Computed values

crystal & system & theory & remark & result \\
\hline
MgF2 (110) surface & ligand transfer F* + TiCl4 → Cl* + TiFCl3, which hands Cl to a top Mg atom (originally bonded to 5 F), 1.58 nm² cell & r2SCAN+rVV10 & the ligand ends on another atom & zero-point vibrational energy correction to the overall reaction energy, separated reactants to separated products 0.00 eV \\
amorphous-phase La2Si2O7 & reaction Si-O + H2S → Si-SH + H-O of one molecule with one Si-O bond, at one 1.65 Å bond picked for a low transition state, with the attacked Si bonded to 4 O, and the leaving O to 1 Si and 2 La at angles of 96° and 108° to the bond & r2SCAN+rVV10 & a learned potential made the glass; other bonds change too; the molecule falls apart with no barrier; the attacked bond doesn't fully break & ZPE(products) − ZPE(free reactant molecule) − ZPE(empty glass) 0.15 eV \\
bare In0.5Ga0.5As(110) & etch step *InF2 + HF(g) → *InF2-F + H (on 1 As), where F is shared with Ga (HF splitting its H-F bond; once the site has reacted with 2 HF), 1.46 nm² cell & r2SCAN+rVV10 & the alloy is an ordered stand-in & zero-point energy correction to the reaction energy, from separated reactants to product 0.00 eV \\
amorphous Si2N2O surface bearing 1.7 NH2 groups, 3.4 OH groups and 3.4 NH groups per square nanometer & etch step (*N)(*O)2Si(OH) + H2O(g) → (*O)2Si(OH)2 + *NH (H2O breaking the Si-N back bond), at the Si that starts bonded to O at 1.62, O at 1.63, O at 1.63 and N at 1.71 Å, whose 1.71 Å bond breaks, 1.18 nm² cell & r2SCAN+rVV10 & its edge-sharing tetrahedra may be unusually reactive; one patch of a glass that a learned potential made; one site of one small amorphous model; the surface is metastable, as it has a lower form & ZPE correction to the reaction energy (separated reactants → product) 0.14 eV \\